Simulation summary

Ta₆C₂N (P312, No. 149), selenium-on-carbon substitution (site 1 of 2), sublattice concentration 1/6
functional: DFT (r2SCAN)
electronic density of states near the Fermi level (within about 0.4 eV): 0.332 states/eV per atom

TiNbRu₄Al₂ (R3̄m, No. 166), neutral vacancy on the aluminum sublattice, 32-site supercell
functional: DFT (r2SCAN)
remark: doubtful
electronic density of states near the Fermi level (within about 0.4 eV): 0.629 states/eV per atom

ZrTa2HfN2 (P4mm)
functional: DFT (r2SCAN)
electronic density of states near the Fermi level (within about 0.4 eV): 0.484 states/eV per atom

C14 HfAl₂, neutral vacancy on the hafnium sublattice, 36-site supercell
functional: DFT (PBEsol)
remark: doubtful: the average over energy may be far from the value at the Fermi level itself, and can even change the other way
electronic density of states near the Fermi level (within about 0.4 eV): 0.355 states/eV per atom

TaWS3Se (P3m1), P substituting for S (site 1 of 3), 16.7% P
functional: r²SCAN+D3(BJ)
electronic density of states near the Fermi level (within about 0.4 eV): 0.327 states/eV per atom

Ni₃PSn₂Cl (R3m, No. 160), neutral vacancy on the tin sublattice (7-fold site), 28-site supercell
functional: DFT (PBE)
electronic density of states near the Fermi level (within about 0.4 eV): 0.559 states/eV per atom

InAs (I-4m2)
functional: DFT (PBE)
electronic density of states near the Fermi level (within about 0.4 eV): 0.405 states/eV per atom

Mg₁₇Tl₆Al₆ (C2, No. 5), neutral vacancy on the magnesium sublattice (site 2 of 9), 29-site supercell
functional: vdW-DF
remark: doubtful
electronic density of states near the Fermi level (within about 0.4 eV): 0.340 states/eV per atom

Ti3Co3Ge2Si (P-6)
functional: DFT (PBEsol)
electronic density of states near the Fermi level (within about 0.4 eV): 0.751 states/eV per atom

MgOsO₃ (R3̄c, No. 167)
functional: DFT (PBE)
electronic density of states near the Fermi level (within about 0.4 eV): 0.581 states/eV per atom
Hill-averaged shear modulus GH: 62.13 GPa
E_VRH: 168.9 GPa
elastic stiffness coefficient c11: 369.9 GPa
elastic stiffness coefficient c12: 215.4 GPa
elastic stiffness coefficient c13: 159.8 GPa

bcc In
functional: DFT (PBE)
electronic density of states near the Fermi level (within about 0.4 eV): 0.497 states/eV per atom
elastic stiffness coefficient c11: 33.11 GPa
elastic stiffness coefficient c12: 35.10 GPa
elastic stiffness coefficient c44: 8.45 GPa

CoNi₃Si₈ (Pm3̄m, No. 221), neutral vacancy on the silicon sublattice, 24-site supercell
functional: MS2
electronic density of states near the Fermi level (within about 0.4 eV): 0.254 states/eV per atom